Simulation summary

Si vacancy (V_Si) near the SiO2/4H-SiC(1-100) interface, distance to interface 1: 2.8 Å, within 4H-SiC, site coordination: 4 C by TASK (remark: one site in one model; a metastable level in HSE06; the defect moves or rebonds away from this site; the same calculation in HSE06 missed its lab check) => trap energy ET − EV for the +1/0 transition, with EV of 4H-SiC 1.88 eV, trap energy ET − EV for the 0/-1 transition, with EV of 4H-SiC 0.85 eV